First-principles data

ωB97M(2) with measured sublimation enthalpies predicts that the reaction Ru(tmm)(CO)3(g) + 13/3 O2(g) → Ru(s) + 4 CO2(g) + 3 CO(g) + 7/3 H2(g) + 2/3 H2O(g) (tmm: trimethylenemethane) (remark: the same calculation in ωB97M-V missed its lab check) has a reaction enthalpy at 298 K of -16.64 eV.
r2SCAN meta-GGA predicts that polar orthorhombic (Pca21) Hf0.5Zr0.5O2 with Er on 6.25% of the cation sites and compensating vacancies on 1.56% of the O sites ((001) layer under equibiaxial strain of +2%, one Hf15Zr15Er2O63 special quasi-random cell, domain-wall-free switching through Pbcm with oxygen displaced across the cation layers) (remark: the same calculation in r2SCAN+rVV10 missed its lab check; real films switch at far lower fields) has an intrinsic coercive field from the path's steepest slope (forward) of 17.5 MV/cm and an intrinsic coercive field from the path's steepest slope (backward) of 16.8 MV/cm.
DFT (PBEsol) predicts that one adsorbed tin atom at a step with a triangular microfacet (B type) on the (111) surface of gold (remark: the same calculation in r2SCAN+rVV10 missed its lab check on metal adatoms) has an adsorption energy at the step's foot, from the free atom (negative if bound) of -4.622 eV.
PBEsol at r²SCAN's lattice gives the Al–C complex (Al_Zr–C_O) in m-ZrO2 (charge state +2, 3-fold coordinated O site, C1 symmetry) a mean distance from C to 2 O neighbours (for the defect's C) of 1.359 Å and a mean distance from Al to 3 O neighbours (for the defect's Al) of 1.876 Å.
r²SCAN+rVV10 predicts that the reaction B-O + H2 → B-H + H-O of one molecule with one B-O bond in boron-doped amorphous silica (4 B per 15 Si, Si30B8O72 supercell) (in the product state for a representative 1.36 Å B–O bond, attacked B coordinated by 3 O, leaving O by 1 B and 1 Si at 125° to the bond) (remark: the glass is a bond-switching model; the attacked bond doesn't fully break) has a distance from the attacked B to the leaving O of 1.65 Å, a distance from the attacked B to the molecule's attacking H of 1.21 Å, a distance from the molecule's attacking H to the transferred H of 2.66 Å and a distance from the leaving O to the transferred H of 0.98 Å.
transition-state theory with Eckart tunneling on r²SCAN-D4//ωB97X-D3(BJ) predicts that Pt(CH2CHCH2)2 + N2H4 → Pt(CH2CHCH2)2(NH2)2 (gas phase, oxidative addition) (remark: the same calculation in ωB97M-V missed its lab check on rates; spin-contaminated; may be far slower at low pressure) has a log10 of the rate constant in cm³ molecule⁻¹ s⁻¹ (100 °C, high-pressure limit) of -38.5, a log10 of the rate constant in cm³ molecule⁻¹ s⁻¹ (200 °C, high-pressure limit) of -33.3, a log10 of the rate constant in cm³ molecule⁻¹ s⁻¹ (300 °C, high-pressure limit) of -29.8 and a log10 of the rate constant in cm³ molecule⁻¹ s⁻¹ (400 °C, high-pressure limit) of -27.3.
rev-vdW-DF2 gives the band of the Mo-O stretch of O bonded to Cu and Mo (one mode per cell) at the reacting site after the step MoO2Cl2 → MoO2Cl* + Cl* on Cu(100) with no preadsorbed species (1.0 nm² per periodic cell) (remark: not checked against measurements; the product may have lower forms) an infrared intensity (per cell, field normal to the surface) of 3.7 km/mol.
harmonic transition-state theory on optB88-vdW//rev-vdW-DF2 gives the reaction Ni(EtCp)2* → Ni(cyclo[C(CHCH3)CHCHCHCH])(EtCp)* + H* on Al-terminated Ni2Al3(10-11) (remark: the same calculation in rev-vdW-DF2 missed its lab check on barriers) a log10 of the forward rate constant in s⁻¹ (200 °C) of 3.3, a log10 of the forward rate constant in s⁻¹ (300 °C) of 5.1, a log10 of the forward rate constant in s⁻¹ (400 °C) of 6.3, a log10 of the backward rate constant in s⁻¹ (300 °C, per site at unit coverages) of -20.6 and a log10 of the reaction probability per collision from the gas (300 °C) of 0.0.
ωB97M-V//ωB97X-D3(BJ) predicts that gaseous As(NHMe)3 (name: tris(methylamino)arsine) (remark: not checked against measurements) has a vertical ionization energy of 8.18 eV and an adiabatic ionization energy of 7.64 eV.
r²SCAN+rVV10//rev-vdW-DF2 gives AlCl3I* dissociating to AlCl2I* + Cl* on Al/Cu-terminated η2-CuAl(001) (b < c < a) (remark: this method puts whole depositions too far uphill) a reaction energy (each species adsorbed separately) of -0.21 eV.
r²SCAN+rVV10 gives the band of the bend of OH bonded to three La (mixed with the bend of OH bonded to Hf and two La; the 2nd highest in wavenumber of 3 such; 2 modes per cell) at the reacting site after the step O-H* + HfCl4 → O-HfCl3* + HCl on hydroxylated hexagonal La2O3(0001), with 10.0 OH per nm² (1.2 nm² cell) (remark: such values missed their lab check in r2SCAN+rVV10; one of several forms of this termination; the product may have lower forms) a harmonic wavenumber (intensity-weighted mean) of 628 cm-1 and a harmonic wavenumber with D in place of H of 467 cm-1.
r²SCAN ΔSCF on HSE06 geometries gives a Ga atom (bonded to 5 O at 1.85 to 2.14 Å; 3.0 Å from the defect's centre; 6.2 Å into the amorphous In3GaZn2O8 from the interface) at an O vacancy (charge +2; 6.8 Å into the amorphous In3GaZn2O8 from the interface) in a stack of a-Al2O3/a-In3GaZn2O8 stack (remark: atoms' shifts narrowly missed their lab check; one small model of the interface; includes a wider rearrangement of the stack; an unsure alignment) a core-level Ga 2p binding-energy shift (relative to the same atom without the defect) of 0.03 eV.
DFT (PBEsol) gives Cu_5 on clean Ge(100)-p(2×2) with buckled dimers (lowest-energy structure found, unreacted with the surface) (remark: the same calculation in r2SCAN+rVV10 missed its lab check; an atom lies within the surface; may include a change of the surface itself; includes the cost of raising sunken adatoms to the surface; includes a change of depth between the clusters; rests on an intact structure that is metastable against reacting with the surface) an energy to detach one atom as an isolated adatom of -0.08 eV.
r²SCAN+rVV10 gives a short-circuited Mo(110)/HfO2(001)/Mo(110) capacitor with a polar Pca2_1 film (8 cation planes thick, bcc Mo strained to fit the film, abrupt single-domain model, polarization counted from cubic fluorite, with 1/2 O removed and 1/2 N added for each outermost cation at its top interface, polarized away from the top interface, at the interface that the polarization points away from) (remark: not checked against measurements) a greatest height of the film's O beyond its outermost cations of 1.41 Å.
r2SCAN meta-GGA gives an In atom (bonded to 5 O; 3.74 Å from the defect) at an O vacancy holding one H (charge +1; as H on metal; the missing O was bonded to 3 In and 1 Ga; nearest metals In at 2.1 Å, In at 2.3 Å, In at 2.3 Å, Ga at 2.4 Å and Ga at 3.7 Å) in amorphous 3:2:1 indium-gallium-zinc oxide (remark: such values missed their lab check, which had only other elements; a learned potential made the glass) a quadrupole coupling C_Q of ¹¹⁵In of 224 MHz and a field-gradient asymmetry η of 0.75.
ωB97M-V//ωB97X-D3(BJ) gives the ligand redistribution TaHI4(g) + BH3(g) → TaH2I3(g) + BH2I(g) (remark: not checked against measurements) a reaction enthalpy at 298 K of 55.2 kJ/mol, a Gibbs energy of reaction at 100 °C and 1 bar of 45.6 kJ/mol, a Gibbs energy of reaction at 200 °C and 1 bar of 42.4 kJ/mol, a Gibbs energy of reaction at 300 °C and 1 bar of 39.1 kJ/mol and a Gibbs energy of reaction at 400 °C and 1 bar of 35.7 kJ/mol.
HISS gives substitutional Mg on the Si site (Mg_Si) in β-SiC (total magnetization (μB): 2 for q = 0, 1 for q = -1) (remark: such values missed their lab check) an emission width at 0 K (electron capture at charge 0) of 0.43 eV and an emission width at 0 K (hole capture at charge -1) of 0.39 eV.
r²SCAN with semicore states predicts that a Ga atom (bonded to 4 O at 1.84 to 1.88 Å) in amorphous In-Ga oxide (In:Ga = 1:2) (defect-free, quenched sample 6) (remark: such values missed their lab check; a learned potential made the glass) has a quadrupole coupling C_Q of ⁷¹Ga of -20.0 MHz.
HSE06 hybrid DFT predicts that substitutional Br on the O site (Br_O) in baddeleyite-type HfO2 (charge 0, spin 1/2, on the O site with 3 Hf at a mean 2.08 Å, about C1 symmetry, nucleus: Hf with 7 O at 2.04 to 2.28 Å, 3.05 Å from the atom with the most spin) (remark: hardly checked against measurements for such a metal; the orbital term is left out, and may be large; the isotropic part lacks core polarization) has a principal ¹⁷⁷Hf hyperfine value (smallest in size) of -8.33 MHz, a principal ¹⁷⁷Hf hyperfine value (middle in size) of -24.1 MHz and a principal ¹⁷⁷Hf hyperfine value (largest in size) of -29.9 MHz.
ωB97X-D3(BJ) gives the reactant complex of the gas-phase ligand exchange Ni(acac)2 + AlI3 → Ni(acac)I + Al(acac)I2 (triplet; acac: acetylacetonate) (remark: a ground state's spin is unsure) an entropy at 298 K and 1 bar relative to the separated reactants of -202.5 J/(mol K).
r²SCAN on HSE06 geometries gives the Sc–vacancy complex (Sc_Ga–Vac_Ga) in α-GaN (charge -1, spin 1, about Cs symmetry, nucleus: Ga with 4 N at 1.92 to 1.94 Å, 1.93 Å from the atom with the most spin, mean of 2 alike) (remark: the isotropic part lacks core polarization; in a test radical the isotropic part was over 25% off the all-electron value) an isotropic ⁶⁹Ga hyperfine coupling a of -49.7 MHz and an axial ⁶⁹Ga hyperfine coupling b (A∥ = a + 2b) of 1.61 MHz.
PBE0-D3(BJ)/SMD//B3LYP-D4 gives the Si-N cleavage reaction in the SiN_x wet etch by aqueous H3PO4 (model cluster Si(NH2)2(OH)-NHSiH3) (1 explicit waters beyond the reactants, c(etchant) = 1 mol/L, associative) (remark: this method missed its lab check; no saddle was found, so a constrained structure stands in for it) a Gibbs energy of the fourth transition state relative to the separated reactants (Si-N breaks, 25 °C) of -42.2 kJ/mol.
r2SCAN meta-GGA gives an In atom (bonded to 5 O and 1 H; to 6 O without the defect; 2.00 Å from the defect) at an O vacancy holding one H (charge -1; as H on metal; the missing O was bonded to 3 In; nearest metals In at 1.9 Å, In at 2.0 Å, In at 2.7 Å, Zn at 3.0 Å and Zn at 3.1 Å) in amorphous In-Zn oxide (In:Zn = 2:1) (remark: not checked against measurements; a learned potential made the glass; it may ionize in a larger cell; metals trap two of the electrons, and in HSE06 such forms are almost never as stable as charge +1; without the cell's charged background, about 0.2 eV higher per unit of positive charge; with the core hole its sign may differ) an initial-state In 1s binding-energy shift (relative to its element's mean in the defect-free film) of 0.32 eV and an initial-state In 1s binding-energy shift (relative to the same atom without the defect) of 0.11 eV.
HSE06 on r²SCAN geometries gives hexagonal AlN (P63mc) with B substituting for 2.78% of the Al atoms (1.3×10²¹ cm⁻³) (neutral dopants arranged periodically, fixed undoped r2SCAN cell, without spin-orbit interaction) (remark: not checked against measurements) a band velocity relative to the undoped band's (corrected for the array's band folding, conduction band, at the level that one electron per dopant would reach) of 0.90, a spectral weight kept by the unfolded band (conduction band, at the level that one electron per dopant would reach) of 86 %, a share of the band on B (conduction band, at the level that one electron per dopant would reach) of 4.5 % and a share of the band on the replaced atom before doping (conduction band, at the level that one electron per dopant would reach) of 1.8 %.